DFT (r2SCAN) predicts that a complex of a H interstitial defect and an Al dopant on a Ge site in alpha-quartz GeO$_2$ (charge 0, C1 symmetry, atom: the defect's H, with 1 O as neighbours) has a H···O distance to the nearest acceptor that the O–H bond points toward of 2.1 Å, an O···O separation in the O–H···O contact with the nearest acceptor that the bond faces of 3.08 Å and a θ(O-H...O) to the closest acceptor in front of the O-H bond of 178 °.